Calculated properties

| Crystal | Space group | Method | Result |
|---|---|---|---|
| Pd<sub>3</sub>CaSi<sub>2</sub> | C2/m | r2SCAN | ⟨V<sub>Bader</sub>⟩(Ca) 13.0 Å^3; ⟨V<sub>Bader</sub>⟩(Pd) 19.3 Å^3; ⟨V<sub>Bader</sub>⟩(Si) 15.0 Å^3 |
| Co<sub>4</sub>Ba<sub>2</sub>O<sub>7</sub>Cl | P-1 | r2SCAN+U | ⟨V<sub>Bader</sub>⟩(Ba) 25.3 Å^3; ⟨V<sub>Bader</sub>⟩(Co) 8.1 Å^3; ⟨V<sub>Bader</sub>⟩(Cl) 37.6 Å^3; ⟨V<sub>Bader</sub>⟩(O) 11.9 Å^3 |
| RbCd4As2P | R-3m | r2SCAN+rVV10 | ⟨V<sub>Bader</sub>⟩(Rb) 28.1 Å^3; ⟨V<sub>Bader</sub>⟩(Cd) 22.2 Å^3; ⟨V<sub>Bader</sub>⟩(As) 32.6 Å^3; ⟨V<sub>Bader</sub>⟩(P) 26.4 Å^3 |
| C<sub>12</sub>H<sub>24</sub>Cl<sub>2</sub>CuN<sub>4</sub>O<sub>18</sub>Sr<sub>2</sub> | P-1 | r2SCAN+rVV10 | ⟨V<sub>Bader</sub>⟩(Cl) 30.5 Å^3 |
| Ca<sub>3</sub>Sr<sub>2</sub>Sb<sub>4</sub> | P2<sub>1</sub>/c | r2SCAN+rVV10 | ⟨V<sub>Bader</sub>⟩(Sr) 21.3 Å^3; ⟨V<sub>Bader</sub>⟩(Ca) 15.4 Å^3; ⟨V<sub>Bader</sub>⟩(Sb) 49.3 Å^3 |
| IrCo<sub>2</sub> | Cm | r2SCAN | ⟨V<sub>Bader</sub>⟩(Co) 10.4 Å^3; ⟨V<sub>Bader</sub>⟩(Ir) 15.7 Å^3 |
| Pt<sub>9</sub>Hf<sub>2</sub>Sc | P4/mmm | r2SCAN | ⟨V<sub>Bader</sub>⟩(Sc) 9.2 Å^3; ⟨V<sub>Bader</sub>⟩(Hf) 11.3 Å^3; ⟨V<sub>Bader</sub>⟩(Pt) 17.7 Å^3 |
| VPbCsSe<sub>4</sub> | P2<sub>1</sub>/m | r2SCAN+rVV10 | ⟨V<sub>Bader</sub>⟩(Cs) 39.0 Å^3; ⟨V<sub>Bader</sub>⟩(Pb) 25.2 Å^3; ⟨V<sub>Bader</sub>⟩(V) 10.6 Å^3; ⟨V<sub>Bader</sub>⟩(Se) 37.1 Å^3 |